Computed values

formula, symmetry, system, method, remark, "overall reaction energy, normalized per atom removed [eV]"
"fluorinated (111) surface of cubic bixbyite In2O3, 3.4 F atoms/nm²", -, "reaction In* + 3 F* + 3 iPrOH(g) → In vacancy + In(OiPr)3(g) + 3 HF(g) at a top In atom (originally bonded to 3 O and 3 F), 1.78 nm² cell", r²SCAN+rVV10, this method missed its lab check on which materials etch, 7.42
β-PbF2(111) slab, -, "reaction Pb* + 2 F* + H(Me2amd)(g) → Pb vacancy + PbF(Me2amd)(g) + HF(g) (Me2amd = N,N'-dimethylacetamidinate) at a top Pb atom (originally bonded to 7 F), 1.35 nm² cell", rev-vdW-DF2//r²SCAN+rVV10, r2SCAN+rVV10 missed its lab check on which materials etch; may include a rearrangement of the surface; the vacancy's form may be peculiar to r2SCAN+rVV10, 3.42
HfF4(100), -, "reaction Hf* + 4 F* + 3 H2O(g) → Hf vacancy + HfF(OH)3(g) + 3 HF(g) at a top Hf atom (originally bonded to 6 F), 1.52 nm² cell", r²SCAN+rVV10, this method missed its lab check on which materials etch, 5.26
"GaF3(01-12), fivefold site", -, "reaction Ga* + 3 F* + 2 Hacnac(g) → Ga vacancy + GaF(acnac)2(g) + 2 HF(g) (acnac = 4-iminopent-2-en-2-olate) at a top Ga atom (originally bonded to 5 F), 2.01 nm² cell", HSE06-D3(BJ)//r²SCAN+rVV10, r2SCAN+rVV10 missed its lab check on which materials etch, 3.05
crystalline CoO, Fm-3m, etch reaction CoO(s) + 2 HCl(g) + 2 CO(g) → CoCl2(CO)2(g) + H2O(g), rev-vdW-DF2//r²SCAN+rVV10, only r2SCAN+rVV10 has a lab check's verdict; another spin state is close in energy, -1.88
amorphous ZrF4, -, "reaction Zr* + 4 F* + 3 HI(g) → Zr vacancy + ZrFI3(g) + 3 HF(g) at a top Zr atom (originally bonded to 6 F), 1.39 nm² cell", HSE06-D3(BJ)//r²SCAN+rVV10, r2SCAN+rVV10 missed its lab check on which materials etch; one site of one small amorphous model, 3.35
CuBr (110), -, "reaction Cu* + Br* + PMe3(g) → Cu vacancy + CuBr(PMe3)(g) at a top Cu atom (originally bonded to 3 Br), 1.78 nm² cell", rev-vdW-DF2//r²SCAN+rVV10, "not checked against measurements; the whole slab distorted, so it may not be the real surface", 0.16
LaCl3(10-10), -, "reaction La* + 3 Cl* + 2 HBr(g) → La vacancy + LaClBr2(g) + 2 HCl(g) at a top La atom (originally bonded to 8 Cl), 1.96 nm² cell", rev-vdW-DF2//r²SCAN+rVV10, r2SCAN+rVV10 missed its lab check on which materials etch, 4.43